Ac2PbSb4 (space group P-4m2) was studied in r²SCAN+rVV10, where its ΔE_f equals -0.8 eV/atom.

Within r²SCAN+rVV10, VClF₃ (space group Aea2, No. 41) is found to have a ΔE_f of -2.7 eV/atom.

Fe₂HfBr₁₀ (space group C2/m, No. 12) was studied in r²SCAN+rVV10, where its ΔE_f equals -1.0 eV/atom.

Y₂OsAl₄Ge₂ (space group I4/mmm, No. 139) was studied in r2SCAN meta-GGA, where its ΔE_f equals -0.7 eV/atom.

Within r2SCAN meta-GGA, NaIr4Ga2 (space group P42/mnm) is found to have a ΔE_f of -0.1 eV/atom.

Within r2SCAN meta-GGA, Te₄O₁₁F₂ (space group C2/c, No. 15) is found to have a ΔE_f of -1.1 eV/atom.

SrNi₄Si₂ (space group I4/mcm, No. 140) was studied in r2SCAN meta-GGA, where its ΔE_f equals -0.4 eV/atom.

KBa₂Te₂ (space group P4/nmm, No. 129) was studied in r2SCAN meta-GGA, where its ΔE_f equals -1.6 eV/atom.